Crystal, Space group, Case, Theory, Remark, Result
monoclinic HfO2, -, "defect pair of a S substitutional on O and a Zr substitutional on Hf, net charge 0, at the O lattice position having 3 Hf atoms 2.04 to 2.14 Å away", r2SCAN, "such values missed their lab check, which had only other elements; the frozen core may make Hf's shifts 10 to 20% too large", initial-state Hf 4f binding-energy shift from the perfect crystal (one atom 2.7 Å from the defect's centre) -0.08 eV; initial-state Hf 4f binding-energy shift from the perfect crystal (one atom 2.8 Å from the defect's centre) -0.11 eV; initial-state Hf 4f binding-energy shift from the perfect crystal (one atom 3.5 Å from the defect's centre) 0.13 eV; initial-state Hf 4f binding-energy shift from the perfect crystal (one atom 4.1 Å from the defect's centre) 0.06 eV
ordered Hf0.5Zr0.5O2, Pc, "defect pair of a C substitutional on O and a La substitutional on Zr, polar orthorhombic phase, alternating Hf/Zr (001) layers, charge state +1, O site coordinated by 2 Hf (2.13–2.25 Å) and 2 Zr (2.13–2.26 Å)", r2SCAN, "such values missed their lab check, which had only other elements; the frozen core may make Hf's shifts 10 to 20% too large", initial-state Hf 4f binding-energy shift from the perfect crystal (one atom 2.7 Å from the defect's centre) -0.40 eV; initial-state Hf 4f binding-energy shift from the perfect crystal (one atom 2.8 Å from the defect's centre) -0.16 eV; initial-state Hf 4f binding-energy shift from the perfect crystal (one atom 4.9 Å from the defect's centre) 0.56 eV
HfSiO4, I41/amd, "N on O's site next to a vacancy of O, charge +3", r2SCAN, "such values missed their lab check, which had only other elements; the frozen core may make Hf's shifts 10 to 20% too large", initial-state Hf 4f binding-energy shift from the perfect crystal (one atom 2.0 Å from the defect's centre) 0.88 eV; initial-state Hf 4f binding-energy shift from the perfect crystal (one atom 2.1 Å from the defect's centre) 1.03 eV